AlP3 (R-3m, #166), (10-11) surface, 10.2 Å thick layer
functional: r2SCAN+rVV10
valence band maximum below the vacuum level: 4.82 eV

copper indium sulfide (Pnma, #62), (100) surface, 12.8 Å thick layer
functional: BLYP
valence band maximum below the vacuum level: 5.37 eV
experiment: CuInS2 (I-42d): ionisation energy = 5.05 eV

ordered In0.5Ga0.5Bi (I-42d, #122), (110) surface, 6.9 Å thick layer
functional: r2SCAN+rVV10
valence band maximum below the vacuum level: 4.37 eV

SnNb2O6 (C2/c), (001) surface, 11.1 Å film
functional: rev-vdW-DF2
valence band maximum below the vacuum level: 6.94 eV

PbF3 (Fm-3m, #225), (001) surface, 13.5 Å thick layer
functional: DFT-PBEsol
valence band maximum below the vacuum level: 8.29 eV

HfPt2O6 (P-31m, #162), (11-20) surface, 10.4 Å thick layer
functional: HISS
valence band maximum below the vacuum level: 8.04 eV

BaPdO3 (P6_3mc, #186), (10-10) surface, 19.6 Å thick layer
functional: DFT-PBEsol
valence band maximum below the vacuum level: 3.85 eV

Rb2NaRhCl6 (P-3m1, #164), (11-20) surface, 10.4 Å thick layer
functional: SG4
valence band maximum below the vacuum level: 5.50 eV

t-hafnium dioxide, (100) surface, 3.6 Å thick layer
functional: WC
remark: doubtful: the cells may differ in a second way, such as a distortion that only some of them made, so their differences needn't come from the stated change
valence band maximum below the vacuum level: 6.16 eV

Y2AuP2O (C2/m, #12), (110) surface, 7.7 Å thick layer
functional: DFT-HSE06
valence band maximum below the vacuum level: 3.68 eV

pseudo-scheelite CsO4I, (001) surface, 21.6 Å thick layer
functional: DFT-r2SCAN
valence band maximum below the vacuum level: 7.64 eV

At, Se substituting for At in a sheet, 1 in 32
functional: DFT (LDA)
valence band maximum below the vacuum level: 6.07 eV

yttrium tantalate (Pmn2_1, #31), (100) surface, 8.9 Å thick layer
functional: r2SCAN+rVV10
valence band maximum below the vacuum level: 5.33 eV

ordered GeSe0.5Te0.5 (R3m, #160), (11-20) surface, 8.2 Å thick layer
functional: vdW-DF3-opt2
valence band maximum below the vacuum level: 5.10 eV

aluminium oxide (P2_1/c, #14), (010) surface, 18.0 Å thick layer
functional: DFT-HSE06
valence band maximum below the vacuum level: 8.41 eV

ScIn3S6 (P2_1/m, #11), (010) surface, 5.7 Å thick layer
functional: DFT (LDA)
valence band maximum below the vacuum level: 6.40 eV

Ca2PbBr6 (P-31m, #162), (10-10) surface, 12.6 Å thick layer
functional: DFT (LDA)
valence band maximum below the vacuum level: 6.70 eV

Sn2TeSe6 (C2/m, #12), 2D form, 2L
functional: r2SCAN+rVV10
valence band maximum below the vacuum level: 5.69 eV

In2GaSb3 (Imm2, #44), (010) surface, 13.5 Å thick layer
functional: DFT-PBEsol
valence band maximum below the vacuum level: 4.45 eV

EuZnSbF, (100) film, about 8 Å thick, with P for the outermost Sb
functional: DFT-r2SCAN
valence band maximum below the vacuum level: 2.40 eV

Sn2Ge3S2Se3 (Cm, #8), (010) surface, 5.9 Å thick layer
functional: TM
valence band maximum below the vacuum level: 4.57 eV

Bi3PS3 (P21/m), (010) surface, 4.1 Å film
functional: DFT-PBEsol
valence band maximum below the vacuum level: 5.18 eV

InGa3AlP5 (Imm2), (100) surface, 5.9 Å film
functional: DFT-HSE06
valence band maximum below the vacuum level: 5.70 eV

ordered HgSe0.6Te0.4 (Imm2, #44), (010) surface, 11.1 Å thick layer
functional: DFT-r2SCAN
valence band maximum below the vacuum level: 5.24 eV

USbAsO6 (Cm, #8), 2D form, 2L
functional: HISS
remark: doubtful
valence band maximum below the vacuum level: 6.45 eV

NaMg2AlS4 (I-42m, #121), (100) surface, 12.0 Å thick layer
functional: OFR2
valence band maximum below the vacuum level: 5.90 eV

cobalt phosphosulfide (P2_1/c, #14), (001) surface, 13.3 Å thick layer
functional: r2SCAN+rVV10
valence band maximum below the vacuum level: 5.21 eV

barium orthosilicate (P2_1/m, #11), (010) surface, 5.7 Å thick layer
functional: HLE16
valence band maximum below the vacuum level: 5.64 eV

YFBr2, 2D form
functional: DFT-PBEsol
valence band maximum below the vacuum level: 7.41 eV

Ga3Al2N2As3 (R3m, #160), (11-20) surface, 5.5 Å thick layer
functional: DFT-HSE06
valence band maximum below the vacuum level: 5.52 eV

HfAuN (R-3m), (10-11) surface, 12.1 Å film
functional: MGGAC
remark: doubtful: the cells may differ in a second way, such as a distortion that only some of them made, so their differences needn't come from the stated change
valence band maximum below the vacuum level: 4.73 eV

Mg2AgInS4 (Cm, #8), (010) surface, 10.1 Å thick layer
functional: HSEsol
valence band maximum below the vacuum level: 6.22 eV